DFT results

[r2SCAN, of the electrons alone, at long wavelengths] KZn2ScTe4 [P-3m1]: index of refraction = 2.714, linear birefringence = 0.322
[r2SCAN, of the electrons alone, at long wavelengths] α-cadmium sulfate: index of refraction = 1.720, linear birefringence = 0.013
[r2SCAN, of the electrons alone, at long wavelengths] RbHClF [R3m]: index of refraction = 1.374, linear birefringence = 0.052
[r2SCAN, of the electrons alone, at long wavelengths] CsNaHfO3 [I4mm]: index of refraction = 1.851, linear birefringence = 0.056
[r2SCAN, of the electrons alone, at long wavelengths] MgHfF6 [R-3]: index of refraction = 1.406, linear birefringence = 0.001
[r2SCAN, of the electrons alone, at long wavelengths] potassium hexafluorotitanate (K2TiF6) [P-3m1]: index of refraction = 1.498, linear birefringence = 0.017; vs lab value: refractive index = 1.475 (at 589 nm)
[r2SCAN, of the electrons alone, at long wavelengths] α-LiNH2 [I-4]: index of refraction = 1.612, linear birefringence = 0.013
[r2SCAN, of the electrons alone, at long wavelengths] LiSrAs [P-6m2]: index of refraction = 2.753, linear birefringence = 0.271
[r2SCAN, of the electrons alone, at long wavelengths] NaBaPtH5 [Imm2]: index of refraction = 2.159, linear birefringence = 0.297
[PBEsol, of the electrons alone, at long wavelengths] LiIr(SO4)2 [C2/m]: index of refraction = 1.877, linear birefringence = 0.217
[r2SCAN, of the electrons alone, at long wavelengths] Pr4Sc3Rh5O18 [P2_1/c]: index of refraction = 2.785, linear birefringence = 0.321
[r2SCAN, of the electrons alone] K2TeSe2 [Cmc2_1]: index of refraction = 2.642, linear birefringence = 1.151
[r2SCAN, of the electrons alone, at long wavelengths] Ba2HfZrO6 [Fm-3m]: index of refraction = 2.101, linear birefringence = 0.000
[r2SCAN, of the electrons alone, at long wavelengths] Ba5O4(O2) [Cm]: index of refraction = 1.956, linear birefringence = 0.051
[r2SCAN, of the electrons alone] KNi2S3 [R-3m]: index of refraction = 3.206
[r2SCAN, of the electrons alone, at long wavelengths] CsBrF [I4/mmm]: index of refraction = 1.664, linear birefringence = 0.407